Calculated properties

formula & space group & system & method & remark & result \\
\hline
orthorhombic dibismuth triselenide & Pnma, no. 62 & -1.5% uniaxial deformation along [010] & GFN1-xTB (tight binding) & doubtful: it relaxed to a cell whose proportions differ from the given one's by over 8% & strain energy per atom 1.158 meV atom⁻¹; uniaxial tensile stress (negative in compression) -0.978 GPa \\
Sn$_{3}$VS$_{3}$Se$_{5}$ & P3m1, no. 156 & - & r2SCAN+D3(BJ) & - & net spin moment 0.14 μ_B/atom \\
RuO$_{2}$ (ruthenia) & P4$_{2}$/mnm, no. 136 & - & MACE-MPA-0 (machine-learned potential) & - & elastic stiffness coefficient c$_{44}$ 82.88 GPa; Poisson's ratio (Hill) 0.358 \\
CdRuGa & Cmcm, no. 63 & - & r²SCAN & doubtful & unit-cell parameter b 10.35 Å; ⟨d$_{NN}$⟩ (Cd site, 14-fold coordination) 3.033 Å \\